Simulation summary

CoSi2P3 in Imm2, (010) surface, no spin | PBEsol | work function Φ: 5.33 eV
Fe1 O5 Pd1 Sb1 in P21/c, monoclinic | r²SCAN+U+rVV10 | ΔH_f: -1.34 eV atom⁻¹
Fe2 H1 K1 Mn4 O12 in C2/m, monoclinic | r²SCAN+U | bulk modulus: 117 GPa
Fe1 Nb2 O7 in C2/c, monoclinic | r²SCAN+U+rVV10 (remark: the magnetic order is undecided) | maximum local magnetic moment: 3.30 μB | saturation magnetization: 0.41 T | magnetic energy difference ΔE = E_other − E_FM (lowest-energy other order): 0.0 meV per magnetic atom
Mn9Rh9C2 in P42/m | r²SCAN | maximum local magnetic moment: 4.06 μB | saturation magnetization: 1.74 T | abs((N_↑ − N_↓)/(N_↑ + N_↓)) at E_F: 86 % | magnetic energy difference ΔE = E_other − E_FM (lowest-energy other order): 35.5 meV per magnetic atom
Cu1 Ga3 O5 in P63/mmc, hexagonal | r²SCAN | average volume per atom: 10.7 A^3/atom
N4 Nb5 in Cm, monoclinic | r²SCAN | density: 8.19 g/cc | energy above the lowest-energy combination of other phases: 48 meV/atom | E_coh per atom: 6.90 eV atom⁻¹ | N(E_F): 0.21 per eV per atom
Nb1 P1 Se1 Te3 in P-1, triclinic | r²SCAN+rVV10 | average volume per atom: 27.2 A^3/atom